Q: What does r2SCAN give for Au₄Ag₂MgSr in R3̄m?
A: The width of the hyperbolic region is 0.00 eV and the interband ε_2 averaged over 800–2500 nm is 39.

Task: estimate the r2SCAN result for Ga₂Mg₄Sr in Cmmm.
Answer: width of the hyperbolic region 0.00 eV and interband ε_2 averaged over 800–2500 nm 31

Task: estimate the r2SCAN result for PtRuCrW in Pmmm.
Answer: width of the hyperbolic region 0.00 eV and interband ε_2 averaged over 800–2500 nm 58

Q: What does r2SCAN give for Rh₂NiZr₃ in Cmmm?
A: The width of the hyperbolic region is 0.00 eV and the interband ε_2 averaged over 800–2500 nm is 30.

Task: estimate the r2SCAN result for Rh₃Zr₂Ge in P6₃/mmc.
Answer: width of the hyperbolic region 0.00 eV and interband ε_2 averaged over 800–2500 nm 45

Q: What does r2SCAN give for Zn₂Pd₂LaBa in P3̄m1?
A: The width of the hyperbolic region is 0.00 eV and the interband ε_2 averaged over 800–2500 nm is 31.

Q: What does r2SCAN give for Pd₉NbMg₂ in P4/mmm?
A: The width of the hyperbolic region is 0.00 eV and the interband ε_2 averaged over 800–2500 nm is 34.

Task: estimate the r2SCAN result for YAu2ZnGa in I-4m2.
Answer: width of the hyperbolic region 0.00 eV and interband ε_2 averaged over 800–2500 nm 28

Q: What does r2SCAN give for Fe₃MnTa₂ in P6₃/mmc?
A: The width of the hyperbolic region is 0.00 eV and the interband ε_2 averaged over 800–2500 nm is 61.

Task: estimate the r2SCAN result for Y2Pd5Sn2 in P4/mmm.
Answer: width of the hyperbolic region 0.00 eV and interband ε_2 averaged over 800–2500 nm 34

Task: estimate the r2SCAN result for ordered Mg₁.₅Zn₄.₅Pd in Immm.
Answer: width of the hyperbolic region 0.00 eV and interband ε_2 averaged over 800–2500 nm 55

Task: estimate the r2SCAN result for La3Ir2CuIn3 in P-62m.
Answer: width of the hyperbolic region 0.00 eV and interband ε_2 averaged over 800–2500 nm 35